Calculated properties

| compound | symmetry | system | functional | remark | result |
|---|---|---|---|---|---|
| substitutional B on an Si site at the coincidence interface between tetragonal MoSi2(110) and Si-terminated cubic 3C-SiC(111) | - | solute occupying an Si site 1.1 Å from the interface plane, one per 0.71 nm², surface cells matched 4:9, rotated by 0.1°, SiC strained -2% and -2.3% | r²SCAN | not checked against measurements; an idealized interface, with no sites tried inside the SiC | energy change on moving the solute from a substitutional site in bulk MoSi2 to the segregation site 0.14 eV |
| theta-Al2O3 | C2/m | F on O's site next to F on O's site, charge -1, spin 1/2, on the O site with 3 Al at a mean 1.83 Å and the O site with 3 Al at a mean 1.79 Å, about C1 symmetry | r2SCAN on HSE06 geometries | - | N↑ − N↓ summed over all Al atoms 0.69 electrons; N↑ − N↓ summed over all F atoms 0.04 electrons; N↑ − N↓ summed over all O atoms 0.27 electrons |
| bare (111)-oriented iridium surface | - | C atom (bonded to H, 2 C and Hf) of intact adsorbed HfCp(NMe2)3, adsorption density 0.98 nm⁻² | RPBE ΔSCF on r2SCAN+rVV10 geometries | not checked against measurements; partly dissociated, with a bond stretched by over 18% | core-level C 1s binding-energy shift (relative to C bonded to H, 2 C and Hf in gaseous HfCp(NMe2)3, after adding the adsorbate-free surface's work function) -0.84 eV |
| amorphous In-Ga-O with In:Ga = 1:5 | - | Ga atom (bonded to 4 O and 1 H; to 4 O without the defect; 1.94 Å from the defect) at an O vacancy with one H 4.1 Å away (charge +1; as H on metal; the missing O was bonded to 3 Ga; the metals nearest to the vacant site are Ga at 2.2 Å, Ga at 2.6 Å, Ga at 2.9 Å, Ga at 3.1 Å and Ga at 3.1 Å) | HSE06 on r2SCAN geometries | such values missed their lab check; a learned potential made the glass | ⁷¹Ga C_Q -21.5 MHz |
| cleavage of the Si-O bond of Si(OH)2-O by HF with H3PO4 in aqueous solution, ring Si(OH)2O(SiH2O) (cluster model of strained SiO2) | - | associative reaction path, 1 M etchant as a preformed complex, 3 added explicit waters | B3LYP-D4/C-PCM | this method missed its lab check | free energy rise between the two structures that determine the ωB97M-V barrier (25 °C) 16.2 kJ mol⁻¹ |
| the reactant complex of the gas-phase abstraction Ru(chd)(CO)3 + F → Ru(cyclo[CH2CHCHCHCHCH])(CO)3 + HF | - | doublet; chd: 1,3-cyclohexadiene | PBE0-D3(BJ)//ωB97X-D3(BJ) | not checked against measurements | relative enthalpy at 298 K (vs. separated reactants) -211.4 kJ mol⁻¹ |
| InP | F-43m | Ti on In's site at the P core of the 30° Shockley partial, Burgers vector 1/6⟨112⟩, line along ⟨110⟩, glide plane (111), core structure: glide set, with its core atoms paired along the line, one defect per 16.7 Å of line | HSE06 on r2SCAN geometries | the same calculation in r2SCAN missed its lab check in Si | defect–dislocation interaction energy, attraction counted as positive, Fermi energy 0.55 eV above the valence band edge 0.16 eV; defect–dislocation interaction energy, attraction counted as positive, Fermi energy 1.29 eV above the valence band edge 0.32 eV |
| SiGe cluster model SiH2(GeH3)-H undergoing Si-H oxidation by H2SO5 in water | - | 3 additional explicit water molecules, 1 M preassociated etchant, single-step oxidation | ωB97M-V/SMD//B3LYP-D4 | this method missed its lab check; the change with temperature is unreliable; B3LYP-D4 and ωB97M-V disagree, so the saddle may be misplaced; probably too high, as this functional overestimates saddles with a long O-O bond | Gibbs free energy barrier at 80 °C (largest rise from the reactants or any preceding minimum) 154.1 kJ mol⁻¹; per-bond log10 TST rate (rate in s⁻¹) for 1 M preassociated etchant at T = 80 °C -9.9; Gibbs free energy barrier at 130 °C (largest rise from the reactants or any preceding minimum) 161.7 kJ mol⁻¹; per-bond log10 TST rate (rate in s⁻¹) for 1 M preassociated etchant at T = 130 °C -8.0 |
| B at a subsurface interstitial site of Al-terminated θ-CuAl2(001) | - | 1.4 B/nm², most stable site at a depth of 2.15–5 Å | BEEF-vdW on rescaled rev-vdW-DF2 geometries | the same calculation in rev-vdW-DF2 missed its lab check on pure metals | ΔE_abs for BH3(g) → B(abs) + 3/2 H2(g) (negative if exothermic) 0.19 eV; relative energy (on-surface boron taken as zero) 0.20 eV |
| cubic Cu | Fm-3m | complex of two magnesium atoms replacing two copper atoms, 108-atom host supercell | RPBE on rescaled r2SCAN geometries | the same calculation in r2SCAN missed its lab check on indium's pairs in Cu and Ag | binding energy Eb in the most energetically favorable arrangement identified (positive values indicate attraction) 0.027 eV |
| AlH(CH3)2(ads) → Al(CH3)2(ads) + H(ads) on Al-terminated Al3Ti(110), CH3CH(CH3)O-precovered at 3.6 nm⁻² | - | periodic surface cell of 1.4 square nanometres | RPBE//rev-vdW-DF2 | this method puts whole depositions too far uphill; the layer rearranges into a higher form than its reference, and a lower one may exist; an adsorbed state may be short-lived | ΔEr (each adsorbed species calculated separately) -0.35 eV |
| CH2CHCH(ads) → CHCHCH(ads) + H(ads) on Al/Cu-terminated η2-CuAl(001) in the b < c < a axis setting | - | - | harmonic transition-state theory on RPBE//rev-vdW-DF2 | - | log10(k1/s⁻¹), forward step, T = 200 °C 1.7; log10(k1/s⁻¹), forward step, T = 300 °C 3.6; log10(k1/s⁻¹), forward step, T = 400 °C 5.0; log10 of the reverse rate constant in s⁻¹ at 300 °C, per site at unit coverages 6.3 |
| the aqueous equilibrium [Zr(C2O4)2(H2O)4] ⇌ [Zr(C2O4)2(OH)(H2O)3]⁻ + H⁺ | - | ligand, in any protonation state: oxalate | ωB97M-V/C-PCM//B3LYP-D4 with no outer waters and a literature proton hydration energy | the same calculation in ωB97M-V/SMD missed its lab check | acidity constant pK_a at 25 °C -3.6 |
| the gas-phase protolysis GeH4 + CH3CH2OH → GeH3OCH2CH3 + H2 | - | - | transition-state theory with Eckart tunneling on CCSD(T)//ωB97X-D3(BJ) | the same calculation in ωB97M-V missed its lab check on rates; its basis overbinds saddles with such heavy atoms, so the barrier is probably too low | base-10 logarithm of the limiting high-pressure rate constant k∞ in cm³ molecule⁻¹ s⁻¹ at 100 °C -38.2; base-10 logarithm of the limiting high-pressure rate constant k∞ in cm³ molecule⁻¹ s⁻¹ at 200 °C -33.0; base-10 logarithm of the limiting high-pressure rate constant k∞ in cm³ molecule⁻¹ s⁻¹ at 300 °C -29.5; base-10 logarithm of the limiting high-pressure rate constant k∞ in cm³ molecule⁻¹ s⁻¹ at 400 °C -27.0 |
| the reaction Si3H8* → SiH3SiH2SiH2* + H* on Si-terminated C54-TiSi2(111) precovered with 10.3 CH3 per nm² | - | 1.36 nm² cell | harmonic transition-state theory on optB88-vdW//rev-vdW-DF2 | the same calculation in rev-vdW-DF2 missed its lab check on clean surfaces' barriers; the layer has a lower arrangement that the search missed; the surface itself rearranges; the layer rearranges into a lower form than its reference; may include a further rebuilding of the surface; the barrier may be too low, as DFT didn't follow the whole path | log₁₀ of the reaction probability per gas-surface collision at 300 °C, without blocking by the layer -15.3 |
| orthorhombic RhSi | Pnma | Ru in solid solution, rich limits from the elemental reference phases or the onset of spontaneous vacancy formation, neglecting secondary compound phases | optB86b-vdW on r2SCAN geometries | the same calculation in r2SCAN missed its lab check | activation energy for Rh-vacancy-mediated diffusion at equilibrium under Rh-rich conditions, referenced to the most stable site 5.41 eV; Q (V_Rh mechanism, equilibrium, Si-rich, from the most stable site) 3.84 eV |
| sinoite (Si2ON2) | - | argon interstitial (Ar(i)), each chemical potential set to the energy per atom of the pure element | HSE06 | a lower state may be missing; not checked against measurements | most stable charge state with the Fermi level at midgap 0.00 e |
| formation of Rh(CH2CHCH2)(SiH2Cl)Cl(CO) from Rh(CH2CHCH2)(CO) and SiH2Cl2 by gas-phase oxidative addition | - | - | ωB97X-D3(BJ) | - | S(TS) − S(separated reactants) at 298 K and 1 bar on the singlet spin surface -179.6 J/(mol K); ΔZPVE from the separated reactants to the singlet TS 0.7 kJ mol⁻¹ |
| an extra O atom in amorphous Ru50Zr50 | - | in one cell, at the most stable site, with nearby atoms Zr 2.09, Zr 2.14, Zr 2.16, Zr 2.17 Å away, without zero-point energy | PBEsol on rescaled r2SCAN geometries | not checked against measurements; a most stable site has a host atom moved to another place, and a lower one may have been missed; a learned potential made the glass | solution energy Es per dissolved atom at the energetically preferred site, from O2 gas (spin S = 1) -5.08 eV |
| monoclinic ZrO2 | P21/c | Cl on O's site next to interstitial F, charge +1, spin 1/2, on the O site with 3 Zr at a mean 2.09 Å, about C1 symmetry, nucleus: Zr with 7 O at 2.06 to 2.26 Å, 2.26 Å from the atom with the most spin | HSE06 | this charge is never the stable one; the isotropic part is numerically unsure by about 3 MHz; the isotropic part lacks core polarization | ⁹¹Zr Fermi contact term A_iso 8.31 MHz |
| the reaction SiH3Cl* → SiH3* + Cl* on Si-terminated TaSi2(10-12) precovered with 3.9 N(CH3)2 per nm² | - | 1.53 nm² cell | harmonic transition-state theory on rev-vdW-DF2 | this method missed its lab check on clean surfaces' barriers; a pose with a barely broken bond is lower; an adsorbed state may be short-lived; the layer rearranges into a higher form than its reference, and a lower one may exist | log10(k1/s⁻¹), forward step, T = 200 °C 0.9; log10(k1/s⁻¹), forward step, T = 300 °C 2.6; log10(k1/s⁻¹), forward step, T = 400 °C 3.7 |
| vacant O site with NH introduced, near the interface of amorphous HfO2 on amorphous InGaZn4O7 | - | d_int = 0.6 Å (in a-InGaZn4O7, from interface #1) | TASK | one site in one model; the glass itself may hold the carrier; the passivant doesn't stay bonded at the defect; includes a wider rearrangement of the stack; an unsure charge correction; its depth differs with its charge; the same calculation in HSE06 missed its lab check | +6/0 CTL referenced to the VBM of amorphous InGaZn4O7 0.81 eV |
| sellaite (MgF2) | - | substitutional bismuth impurity at the magnesium site (BiMg) | HSE06 | - | closest bismuth–fluorine distance, charge state -3 2.34 angstrom; Δr(Bi) from the lattice site, q = -3 1.00 angstrom |
| 2H-MoTe2 | P63/mmc | Pb on Mo's site | HSE06 | - | closest lead–tellurium distance, charge state +1 2.93 angstrom; Δr(Pb) from the lattice site, q = +1 0.11 angstrom; closest lead–tellurium distance, charge state 0 2.91 angstrom; Δr(Pb) from the lattice site, q = 0 0.13 angstrom; closest lead–tellurium distance, charge state -1 2.91 angstrom; Δr(Pb) from the lattice site, q = -1 0.17 angstrom |